First-principles data

1. TaRuPt (space group I4mm): r2SCAN meta-GGA ΔHf -0.37 eV per atom